Simulation summary

At the r²SCAN0 level, Pb2Sn2Se2TeS (#8) (ε_[010] = +1.6%, uniaxial) shows a computed band gap of 1.3 eV.

According to PET-MAD-S 1.6 (machine-learned potential), Pd6AgAu3In2 (#8) has a mean atomic volume of 17 Å³ per atom.

At the PBEsol level, Ag4SiGeO6 (Cm) shows an electronic density of states near the Fermi level (within about 0.4 eV) of 0.270 states/eV per atom.

According to PBEsol, LiAl3As2Se2 (#115) has a minimum optical phonon frequency ω_min at the Γ point (imaginary modes negative) of 60.70 cm-1, a mean electronic dielectric constant ε∞ of 6.949, a n∞ (orientational average) of 2.636 and a birefringence (ne − no) of -0.173.

According to HSE06, MgCu2Ga (#123) (shear strain of +1.2% between the [100] and [001] directions) (remark: without LO-TO splitting) has a maximum zone-center phonon frequency (no LO-TO splitting) of 288 cm-1.

According to PET-OMAD-S (machine-learned potential), La3PSeS (#5) has a mean atomic volume of 26 Å³ per atom.

According to MACE-MPA-0 (machine-learned potential), Ni2SnSb (#166) (lattice parameters set to Au2SnSb values) has a minimum optical phonon frequency ω_min at the Γ point (imaginary modes negative) of -90.74 cm-1.

According to PBEsol, CaPdO3 (#148) has a computed minimum direct energy gap of 1.353 eV.

At the r²SCAN+D4 level, Cd2MgHg2ZnS6 (#8) shows an orientationally averaged effective hole mass (harmonic average) of 0.417 m_0 and a formation energy referenced to the Cm phases of Cd2Hg3ZnS6 and Cd2Mg3ZnS6 of 0.584 meV per atom.

At the PET-MAD-S 1.6 (machine-learned potential) level, HfCdZn4 (P4/mmm) shows a C44 of 37.77 GPa, a Poisson's ratio (Voigt–Reuss–Hill average) of 0.361, a vL (polycrystal) of 3.592 km s⁻¹, a transverse sound velocity vt of the polycrystalline aggregate of 1.677 km s⁻¹ and a Debye temperature from elastic constants of 221.2 K.

According to PBEsol, TaPt (#123) has a Debye temperature from elastic constants of 340.9 K.

At the TPSS level, Sn5S2Te3 (Cm) shows a computed band gap of 0.2 eV.

According to GFN1-xTB (tight binding), In3Ga2AlP6 (#115) has a C44 of 40.04 GPa, a Poisson's ratio (Voigt–Reuss–Hill average) of 0.313, an empirical Vickers hardness estimate of 4.640 GPa, a vL (polycrystal) of 5.291 km s⁻¹, a transverse sound velocity vt of the polycrystalline aggregate of 2.760 km s⁻¹ and a Debye temperature from elastic constants of 319.2 K.

According to HSE06, CaPtP (#109) has a computed band gap of 0.0 eV.

At the SevenNet-0 (machine-learned potential) level, La3NiAl5 (#189) shows a C44 of 31.80 GPa, a Poisson's ratio (Voigt–Reuss–Hill average) of 0.331, a vL (polycrystal) of 4.346 km s⁻¹, a transverse sound velocity vt of the polycrystalline aggregate of 2.184 km s⁻¹ and a Debye temperature from elastic constants of 257.7 K.

At the r2SCAN level, CaPdP (#194) shows a mean atomic volume of 20 Å³ per atom.